Simulation summary

Crystal & Space group & Theory & Result \\
\hline
Cs2MnS2 & Ibam & r2SCAN+rVV10 & m$_h$* (∥ c) 3.1 m₀; a-axis hole effective mass 11 m₀; hole effective mass along [010] 33 m₀ \\
C$_2$H$_8$Cl$_3$MnN & P2$_1$/c, #14 & r2SCAN+rVV10 & hole effective mass along [010] 11 m₀; m$_h$* (∥ c) 29 m₀ \\
Fe$_5$(TeO$_3$)$_6$Cl$_2$ & P1, #1 & r2SCAN+U+rVV10 & hole effective mass m$_h$* at 18° to the [110] axis 16 m₀; hole effective mass m$_h$* at 21° to the [1$\bar{1}$1] axis 31 m₀ \\
Li$_3$TaO$_4$ & P2/c, #13 & r2SCAN & hole effective mass at 4° from the normal to the bc plane 1.4 m₀; valence-band hole effective mass at an angle of 4° to c 4.2 m₀; hole effective mass along [010] 8.8 m₀ \\
Li$_2$CaCeBr$_8$ & P$\bar{1}$, #2 & r2SCAN+rVV10 & hole effective mass m$_h$* at 10° to the [110] axis 2.4 m₀; hole effective mass m$_h$* at 7° to the [1$\bar{1}$0] axis 5.4 m₀; m$_h$ at 8° to the (001) plane normal 13 m₀ \\
CuZn$_4$(TeO$_3$)$_4$Cl$_2$ & P$\bar{1}$, #2 & r2SCAN & hole band mass in a direction inclined at 19° to [100] 6.7 m₀; hole effective mass m$_h$* at 18° to the [111] axis 14 m₀ \\
Cs$_5$TaS$_4$Br$_2$ & Amm2, #38 & r2SCAN+rVV10 & a-axis hole effective mass 1.5 m₀; m$_h$* (∥ c) 44 m₀ \\
C$_6$H$_7$NO$_5$ & P$\bar{1}$, #2 & r2SCAN+rVV10 & hole effective mass m$_h$* at 21° to the [111] axis 7.1 m₀; hole effective mass at 17° from the b axis 9.4 m₀; hole effective mass m$_h$* at 12° to the [10$\bar{1}$] axis 24 m₀ \\
C$_{12}$H$_{10}$CuN$_4$O$_4$ & P2$_1$/c, #14 & r2SCAN+rVV10 & hole effective mass along [010] 7.0 m₀; hole effective mass m$_h$* at 5° to the [101] axis 10 m₀; hole band mass in a direction inclined at 22° to [100] 24 m₀ \\
YPaGe$_2$O$_8$ & I$\bar{4}$m2, #119 & r2SCAN & in-plane (ab) hole effective mass 1.6 m₀; m$_h$* (∥ c) 8.9 m₀ \\
SrGeS$_2$ & C2/m, #12 & r2SCAN+rVV10 & hole effective mass along [010] 0.081 m₀; hole effective mass m$_h$* at 21° to the [101] axis 0.86 m₀; hole effective mass m$_h$* at 12° to the [10$\bar{1}$] axis 2.9 m₀ \\
CsCuS$_4$ & P2$_1$2$_1$2$_1$, #19 & r2SCAN+rVV10 & a-axis hole effective mass 2.5 m₀; hole effective mass along [010] 13 m₀; m$_h$* (∥ c) 49 m₀ \\